Simulation summary

compound; system; functional; remark; result
elementary step CH3NHCCH2* + * → CH2CNHCH2* + H* on Rh(111); -; r²SCAN+rVV10//rev-vdW-DF2; "the same calculation in rev-vdW-DF2 missed its lab check; the slab's lower magnetic state isn't used"; Ea from the adsorbed reactant 0.77 eV
elementary step C2H2* + * → CHC* + H* on Ru(10-11); -; r²SCAN+rVV10//rev-vdW-DF2; the same calculation in rev-vdW-DF2 missed its lab check; "Ea from the adsorbed reactant 0.57 eV; ETS relative to the gas-phase reactant -3.14 eV"
reaction Al(C2H5)(Cp)* → Al(Cp)* + C2H5* on Al-terminated γ-TiAl(110); -; rev-vdW-DF2; "this method missed its lab check; the saddle has no imaginary mode on a rigid slab"; Ea from the adsorbed reactant 0.03 eV
reaction Al(EtCp)Cl2* → AlCl2* + (EtCp)* on Al-terminated RuAl(100); -; r²SCAN+rVV10//rev-vdW-DF2; the same calculation in rev-vdW-DF2 missed its lab check; "Ea from the adsorbed reactant 0.96 eV; ETS relative to the gas-phase reactant -1.35 eV"
Ti(NH3)Cl4* dissociation to Ti(NH3)Cl3* + Cl* on the TiN(100) surface exposing both N and Ti; -; r²SCAN+rVV10//rev-vdW-DF2; the same calculation in rev-vdW-DF2 missed its lab check; Ea from the adsorbed reactant 0.97 eV
the reaction SiCH2CHCH2* → CH2CHCH2* + Si* on Si-terminated NiSi2(111); -; rev-vdW-DF2; this method missed its lab check; Ea from the adsorbed reactant 0.80 eV
elementary step MoOBr* + * → MoBr* + O* on Mo(321); -; optB88-vdW//rev-vdW-DF2; "the same calculation in rev-vdW-DF2 missed its lab check; the barrier may be far too high, as the path may not begin at the reactant's lowest pose"; Ea from the adsorbed reactant 0.64 eV
the reaction Ti(N(CH3)2)4* → Ti(CH3NCH2)(N(CH3)2)3* + H* on Si-terminated C49-TiSi2(021) (axes a < c < b); -; RPBE//rev-vdW-DF2; the reactant is unbound in this method, so this means little; Ea from the adsorbed reactant 1.12 eV
surface reaction CHC(O)CHCO_ads → OCCHCO_ads + CH_ads over Co(0001); -; r²SCAN+rVV10//rev-vdW-DF2; the same calculation in rev-vdW-DF2 missed its lab check; Ea from the adsorbed reactant 0.34 eV
elementary step CH3CH2OH* + * → CH3CH2O* + H* on W(110); -; r²SCAN+rVV10//rev-vdW-DF2; the same calculation in rev-vdW-DF2 missed its lab check; "Ea from the adsorbed reactant 0.31 eV; ETS relative to the gas-phase reactant -0.83 eV"
reaction Ir(EtCp)(cod)* → Ir(cyclo[CCH2CH2CHCHCH2CH2CH])(EtCp)* + H* on Ir(111) precovered with 7.4 O per nm²; 1.61 nm² cell, cod: 1,5-cyclooctadiene; r²SCAN+rVV10//rev-vdW-DF2; "the same calculation in rev-vdW-DF2 missed its lab check on clean surfaces' barriers; includes a transfer of charge that depends on the cell, and is probably overstated"; Ea from the adsorbed reactant 1.07 eV
the reaction Nb(CO)3* → Nb(CO)2* + CO* on Si-terminated NbSi2(10-12); -; rev-vdW-DF2; this method missed its lab check; Ea from the adsorbed reactant 0.28 eV
CH3NH2(a) → CH3NH(a) + H(a) on the Si-terminated (111) face of CoSi2; -; r²SCAN+rVV10//rev-vdW-DF2; the same calculation in rev-vdW-DF2 missed its lab check; "Ea from the adsorbed reactant 0.99 eV; ETS relative to the gas-phase reactant -0.39 eV"
decomposition of surface-bound Mo(PF3)4 to surface-bound Mo(PF3)3 and PF3 on silicon-terminated Mo3Si(110); -; optB88-vdW//rev-vdW-DF2; the same calculation in rev-vdW-DF2 missed its lab check; Ea from the adsorbed reactant 0.83 eV
SiClOC(CH3)(CHC(CH3)(O))_ad → SiOC(CH3)(CHC(CH3)(O))_ad + Cl_ad on RuSi(110) (CsCl prototype, Ru/Si termination); -; rev-vdW-DF2; this method missed its lab check; Ea from the adsorbed reactant 0.98 eV
adsorbed acetylacetonate decomposing to CH3C(O)CHC(CH2)O* + H* on an Al/Co-terminated CoAl(110) slab; acac: acetylacetonate; r²SCAN+rVV10//rev-vdW-DF2; "the same calculation in rev-vdW-DF2 missed its lab check; the slab's lower magnetic state isn't used"; Ea from the adsorbed reactant 0.63 eV
H transfer from adsorbed cyclo[CH(SiH2)CHCHCHCH] to the Si-terminated tetragonal MoSi2(112) surface to form adsorbed cyclo[CH(SiH)CHCHCHCH]; -; optB88-vdW//rev-vdW-DF2; "the same calculation in rev-vdW-DF2 missed its lab check; the surface itself rearranges; the saddle has no imaginary mode on a rigid slab"; Ea from the adsorbed reactant 0.55 eV
elementary step Ta(CH3)3Cl2* → Ta(CH2)(CH3)2Cl2* + H* on the N-terminated (10-11) surface of ε-phase TaN; -; RPBE//rev-vdW-DF2; it probably has a faster way to split; "Ea from the adsorbed reactant 0.41 eV; ETS relative to the gas-phase reactant -1.13 eV"
the reaction Al(CH3)BrCl* → Al(CH3)Br* + Cl* on Al/Sc-terminated Al3Sc(111); -; r²SCAN+rVV10//rev-vdW-DF2; the same calculation in rev-vdW-DF2 missed its lab check; "Ea from the adsorbed reactant 0.19 eV; ETS relative to the gas-phase reactant -1.73 eV"
H2* → 2 H* on Ni/Si-terminated NiSi(111); -; rev-vdW-DF2; this method missed its lab check; "Ea from the adsorbed reactant 0.18 eV; ETS relative to the gas-phase reactant 0.12 eV"
reaction Mo((CH3)3CN)2(N(CH3)2)2* → Mo((CH3)3CN)(N(CH3)2)2* + (CH3)3CN* on Mo/N-terminated β-Mo2N(001); -; rev-vdW-DF2; "this method missed its lab check; the program warned about an electronic state"; "Ea from the adsorbed reactant 1.25 eV; ETS relative to the gas-phase reactant -4.21 eV"
elementary step COOH* → CO* + OH* on RhAl(110) with mixed Al/Rh termination; -; optB88-vdW//rev-vdW-DF2; "the same calculation in rev-vdW-DF2 missed its lab check; the saddle is mainly another motion than the bond's breaking"; Ea from the adsorbed reactant 0.55 eV
elementary step CH3C(O)CHC(O)O* + * → CH3C(O)CHCO* + O* on Cu(111); -; rev-vdW-DF2; this method missed its lab check; Ea from the adsorbed reactant 1.21 eV
reaction Pt(MeCp)* → Pt* + (MeCp)* on Pt(111); -; r²SCAN+rVV10//rev-vdW-DF2; the same calculation in rev-vdW-DF2 missed its lab check; Ea from the adsorbed reactant 0.43 eV